According to HSEsol, Au$_2$Ge$_2$BiSb (Pm) (-1% uniaxial strain along [001]) (remark: doubtful: it relaxed to a cell whose proportions differ from the given one's by over 8%) has a density of states within about 0.2 eV of the Fermi level of 0.384 states/eV per atom, an energy relative to the unstrained cell of 0.676 meV/atom and a uniaxial stress, positive in tension of -0.616 GPa.